First-principles data

With PET-MAD, we obtain for a (001)-oriented tetragonal ZrVGe surface (space group I4/mmm) a MLIP transition-state energy for H<sub>2</sub> dissociation on MLIP-relaxed structures of 0.47 eV, a ΔE<sub>ads</sub> of undissociated H<sub>2</sub> (relaxed and computed with an ML potential) of -0.15 eV and a MLIP energy of adjacent coadsorbed H<sub>2</sub> fragments (MLIP-relaxed structures) of -0.22 eV.